DFT results

When the (10-10) face of hexagonal TiNiSi [P-62m] (film thickness 10.5 Å) is calculated with PBEsol, the calculated band gap is 0.00 eV.